Simulation summary

Compound  Space group  Case  Theory  Remark  Isotropic hyperfine parameter a for ²⁷Al [MHz]  Axial part b of the aluminum-27 hyperfine interaction (A∥ = A_iso + 2b) [MHz]
wurtzite aluminum nitride  P63mc, #186  substitutional W on the Al site (W(Al)), charge +1, spin 1, about C3v symmetry, nucleus: Al with 4 N at 1.87 to 1.90 Å, 3.19 Å from the atom with the most spin, mean of 6 alike  r²SCAN on HSE06 geometries  the isotropic part lacks core polarization  11.4  1.01